* aminated monoclinic HfO2(001), with 3.8 bridging NH2 and 3.8 bridging OH per nm², etch step *Hf + *NH2 + HCl(g) → *Hf-Cl + NH3(g) (HCl turning NH2 into NH3), 1.06 nm² cell: r2SCAN+rVV10 (remark: not checked against measurements; a better way to the gas may need less; no saddle was found; the barrier from the intact adsorbed state is unknown; the surface is metastable, as it has a lower form) overall activation barrier including product desorption (maximum energy increase from any state to a subsequent one) 1.24 eV
* W(110) with a terrace Br coverage of 0.9 nm⁻², etch step *WBr + *Br → WBr2(g) (the W is an adatom, and takes Br from the terrace), 1.13 nm² cell: rev-vdW-DF2//r2SCAN+rVV10 (remark: not checked against measurements; a higher saddle may lie on the way; the open-shell product is less sure) overall activation barrier including product desorption (maximum energy increase from any state to a subsequent one) 7.19 eV
* outward hopping of B atoms at the Al$_3$Sc(111) surface with Al/Sc termination, 1.1 B atoms/nm², from its most stable site up to 2.15 Å deep to that on the surface: rev-vdW-DF2 (remark: not checked against measurements; a host atom moved far off its site) E$_a$ (overall, without ZPE) 0.71 eV, zero-point energy correction to the barrier -0.02 eV, kinetic prefactor (300 °C) 1e+13 s⁻¹
* diffusion of subsurface H toward the Si-terminated tetragonal MoSi$_2$(112) surface, 1.2 H atoms/nm², from its most stable site 2.15 to 4.3 Å deep to that up to 2.15 Å deep: rev-vdW-DF2 (remark: not checked against measurements) E$_a$ (overall, without ZPE) 0.08 eV, zero-point energy correction to the barrier -0.04 eV, kinetic prefactor (300 °C) 1.1e+13 s⁻¹